{"compound": "Ni4CuAl5(110) slab", "space_group": "P4/mmm, tetragonal", "system": "8.2 Å slab", "method": "HSE12", "remark": "doubtful", "electronic density of states near the Fermi level (within about 0.2 eV) [states/eV per atom]": 0.291}
{"compound": "B11 TiAu", "space_group": "P4/nmm", "system": "(100) surface, 8.3 Å film", "method": "r2SCAN+SOC", "electronic density of states near the Fermi level (within about 0.2 eV) [states/eV per atom]": 0.943}
{"compound": "MgSc5Ni4", "space_group": "P4/mmm", "system": "(110) surface, 4.5 Å film", "method": "HSE06 hybrid DFT", "electronic density of states near the Fermi level (within about 0.2 eV) [states/eV per atom]": 0.603}
{"compound": "Mg2YAs2", "system": "(11-20) film, about 11 Å thick (on the ordered crystal's own axes), with In for the outermost Mg", "method": "DFT-LDA", "electronic density of states near the Fermi level (within about 0.2 eV) [states/eV per atom]": 0.313}